Computed values

## a shorted capacitor of wurtzite Al0.67Sc0.33N (0001) between Al(111) electrodes, 6 cation planes thick, ordered alloy with zigzag chains of the rarer cation, fcc Al strained to fit the film, abrupt single-domain model, at the interface that the polarization points toward
r²SCAN+rVV10 results
remark: not checked against measurements; an electrode reconstructed
interfacial density of contacts between film Al and electrode Al atoms: 3.6 per nm²
minimum separation between Al atoms of the film and Al atoms of the electrode: 2.72 Å
average Al(film)–Al(electrode) contact distance: 2.72 Å
number of contacts per unit area between film Sc and electrode Al atoms: 10.9 per nm²
minimum Sc(film)–Al(electrode) interatomic distance d_min: 3.06 Å
mean separation of film Sc and electrode Al atoms in contact across the interface: 3.12 Å

## porous OSG (SiCOH) with CH3/Si = 2/3 (Si27C18O45H54 cell), reaction Si-CH3 + H2O → Si-OH + CH4 of one molecule with one Si-CH3 bond, averaged over 3 representative bonds
rev-vdW-DF2 on r²SCAN+rVV10 geometries results
remark: barely checked against measurements; the glass is a bond-switching model; probably about 0.2 eV too low, to judge by coupled cluster on molecules
energy of the activated complex relative to the free gas and the bare glass: 1.82 eV
Ea (from the molecule's lowest state next to the bond): 2.14 eV

## the reaction Rh(acac)(CO)2* → Rh(CO)2* + acac* on Rh(111) precovered with 10.2 H per nm², 1.57 nm² cell, acac: acetylacetonate
rev-vdW-DF2 results
remark: the barrier may be too high, as the path starts above the reactants' lowest state
TS Rh···O distance (bond cleavage): 3.03 Å
magnitude of the TS imaginary frequency with the slab atoms held fixed: 52 cm^-1
net atomic Bader charges summed over the adsorbate in the transition state: -0.72 e
zero-point vibrational energy correction to the forward reaction barrier: -0.07 eV

## reaction Rh(CH3CH(CH2)CH3)F* → RhF* + CH3CH(CH2)CH3* on Al/Rh-terminated RhAl(110)
harmonic transition-state theory on rev-vdW-DF2 results
remark: this method missed its lab check on barriers; further bonds break past the saddle
200 °C forward rate constant, log10(k/s⁻¹): 4.3
300 °C forward rate constant, log10(k/s⁻¹): 5.8
400 °C forward rate constant, log10(k/s⁻¹): 6.9
log10 of the reverse rate constant in s⁻¹ at 300 °C, per site at unit coverages: 11.2

## CaHfO3 crystallized in a perovskite lattice, pseudomorphic (001) layer, equibiaxial strain +2%, crystal symmetry P21/m, pseudocubic axis convention a ≤ b
r²SCAN+rVV10 results
remark: this method missed its lab check; r2SCAN+rVV10 missed a lab check of how strain shifts anatase's soft mode
polar soft-mode frequency ωSM along a: 109 cm^-1
frequency of the soft mode polarized along b: 80 cm^-1
ω_soft (E ∥ c): 170 cm^-1
relative weight of the soft mode in the phonon part of the permittivity (E ∥ a): 0.18
fractional soft-mode contribution to ε_ion along b: 0.39
soft-mode dielectric strength normalised to the sum over all polar phonons (E ∥ c): 0.10

## MeCHO adsorbed on β-Si3N4(0001) with 6.0 F and 6.0 NH per nm², 0.67 intact molecules per nm²
HSE06-D3//r²SCAN+rVV10 results
remark: not checked against measurements
ΔE_ads (negative means binding): -0.48 eV

## gallium(III) arsenide (GaAs) (space group No. 216), As vacancy at the (111) intrinsic stacking fault, q = +1
HSE06 on r²SCAN geometries (VASP) results
remark: not checked against measurements; uncertain by about 0.005 eV from the potential step across the fault
dopant segregation energy at the site closest to the fault plane, taken from the side of the polar fault with the lower dopant energy, negative values meaning segregation is favored: -0.083 eV

## Si-Si bond cleavage in SiHF2-SiH3 (a cluster model of silicon) by OH⁻ in aqueous solution, 3 additional explicit water molecules, 1 M etchant, associative mechanism
ωB97M-V/C-PCM//B3LYP-D4 results
remark: this method missed its lab check; the change with temperature is unreliable
base-10 logarithm of the per-bond Eyring rate in s⁻¹ at 80 °C and an etchant concentration of 1 mol L⁻¹: 6.1

## the gas-phase dissociation CHF2Cl⁺ → CHF2 + Cl⁺
ωB97M-V//ωB97X-D3(BJ) results
remark: not checked against measurements; may be wrong, to judge by measurements
ΔE_diss(0 K): 4.82 eV

## Mo(110) (clean surface), reaction AlEt3 → AlEt2* + Et* (AlEt3 = triethylaluminium) at a full inhibitor layer of butanethiol (bound by BuSH → C4H9S* + ½ H2; 5.9 per nm²), less one molecule per cell,, 1.54 nm² periodic slab, gas held at 10 Pa
transition-state theory on optB88-vdW//r²SCAN+rVV10 results
remark: not checked against measurements; from a constrained structure, not a true saddle; the inhibitors move aside, over an unknown barrier; the top may be a constrained point on the way into the layer; with estimated vibrations
common logarithm of the net per-site reaction rate in s⁻¹ at 150 °C, competition from other reactions ignored: -38.1
common logarithm of the net per-site reaction rate in s⁻¹ at 250 °C, competition from other reactions ignored: -31.2
common logarithm of the net per-site reaction rate in s⁻¹ at 350 °C, competition from other reactions ignored: -26.6

## Pca2_1 Hf0.5Zr0.5O2 (111) slab in vacuum (5 cation layers), c as the polar axis, Hf layers alternating with Zr layers, each surface carrying 3 adsorbed NH3 per 45 Å²
LDA on r²SCAN+rVV10 geometries results
remark: not checked against measurements
relative energy of the parent bulk polymorph, referenced to bulk monoclinic P21/c: 43.3 meV per cation

## the fcc Ir(001) / 6.8 O atoms per nm² / fcc Ir(001) junction, listed from the bottom up, close-packed rows parallel
r2SCAN meta-GGA results
remark: this method missed its lab check; an idealized interface
separation energy per unit area at the weakest plane: 3.74 J m⁻²

## AlN (space group P63mc), wurtzite structure, in shear on (0001) along [1-100], other stresses relaxed
r2SCAN meta-GGA results
relative volume change at 1.4% shear strain: 0.0 %
relative volume change at 3.5% shear strain: 0.0 %
relative volume change at 7% shear strain: 0.0 %
relative volume change at 10.5% shear strain: -0.1 %
relative volume change at 14% shear strain: -0.3 %
relative volume change at 17.5% shear strain: -0.5 %

## vacancy-compensated Y-doped Pca2₁ Hf0.5Zr0.5O2, Y on 6.25% of cation sites and vacancies on 1.56% of O sites, (001) film, 0% biaxial strain, one Hf15Zr15Y2O63 SQS, lowest-barrier unconstrained switching path found, 32 f.u.
DFT-LDA results
remark: not checked against measurements; the path passes a structure below both polar states
polarisation switching barrier: 34.0 meV per formula unit

## solid C8H18Ge2 (SMILES [CH3][Ge]([CH3])([CH3])[C]#[C][Ge]([CH3])([CH3])[CH3]), molecular solid in P21/c, primitive cell of 2 formula units, assumed to pack like the corresponding silicon compound
rev-vdW-DF2 results
remark: this method missed its lab check on differences between like compounds; this functional's sublimation energies depend on the pseudopotentials
energy of sublimation in the static-lattice approximation: 82.0 kJ mol⁻¹
heat of sublimation at 298 K: 75.5 kJ mol⁻¹
intermolecular cohesive energy (molecules fixed in their crystal conformation): 84.0 kJ mol⁻¹
ΔE_relax (isolated molecule, crystal geometry → optimized geometry): -2.0 kJ mol⁻¹

## aqueous conversion of [VO(H2O2)(O2)(H2O)3]⁺ (distorted pentagonal bipyramidal, singlet, ligand bound by 2 O and 1 OH, protonated at O and coordinated O) to [VO(H2O2)(O2)(H2O)2]⁺ (pentagonal pyramidal, singlet, ligand bound by 2 O and 1 OH, protonated at O and coordinated O), balanced by liquid water; ligand, in any protonation state: peroxide
ωB97M-V/SMD//B3LYP-D4 with no outer waters results
remark: not checked against measurements
standard Gibbs free energy change at 25 °C: 10.0 kJ mol⁻¹